Computed values

Task: estimate the HISS result for Si dangling bond with two Si and one O back bonds near the Si(001)/HfSiO4 interface (0.6 Å into the Si from interface 2, the lower (001) face of Si against HfSiO4, total charge 0, reaction: Si-H + HF → Si-F + H2) (remark: one path at one site in one model; an end point may not be fully relaxed; more than one step, with one saddle converged; HSE06 and r2SCAN have different tops; not checked against measurements).
Answer: transition state (TS) energy with the non-interacting neutral passivated defect and HF gas molecule as the reference 0.90 eV